compound & symmetry & system & theory & result \\
\hline
PtSe2 & - & sheet & r²SCAN & wavenumber of the lowest-lying optical phonon at the Brillouin zone centre (negative if imaginary) 176.0 cm^-1 \\
HfZrPd2Al2 & P-62m & - & PET-OMat-S (machine-learned potential) & bulk modulus B_0 131 GPa \\